{"formula": "Li-Mg-Ga compound LiMgGa2", "sg": "I4/mmm", "xc": "r2SCAN+rVV10", "density [g/cm³]": 4.25, "energy above competing phases [meV/atom]": 51, "cohesive energy [eV/atom]": 2.60, "states at Fermi level [per eV per atom]": 0.28}
{"formula": "KP3O8", "sg": "Pnma", "xc": "r2SCAN", "density [g/cm³]": 2.34, "energy above competing phases [meV/atom]": 16, "cohesive energy [eV/atom]": 5.06}